We ran PBEsol on TiGe2O6 (space group C222) and found that its mean electron mass is 1.92 electron masses. When Cu$_4$PbBaO$_4$ (space group I$\bar{4}$m2) is calculated with SG4, the mean electron mass is 0.88 electron masses. We ran r2SCAN+D3(BJ)-ATM on Mg3CdSe4 (space group P-43m) and found that its mean electron mass is 0.20 electron masses. We ran PBEsol on Sr2PbZr3F18 (space group Immm) (remark: doubtful: two programs disagree under PBEsol) and found that its mean electron mass is 3.25 electron masses. When BaSr2CaZr2Ti2O12 (space group R3m) is calculated with r2SCAN, the mean electron mass is 0.99 electron masses. When Hf$_2$PbSrO$_6$ (space group Cm) is calculated with r2SCAN, the mean electron mass is 0.63 electron masses. When Rb2Na3Br5 (space group C2/m) is calculated with r2SCAN, the mean electron mass is 0.37 electron masses. We ran optB88-vdW on a two-dimensional crystal of ordered AuBr$_{0.5}$I$_{0.5}$ (space group P4$_2$cm) (2 layers thick) and found that its mean electron mass is 1.05 electron masses.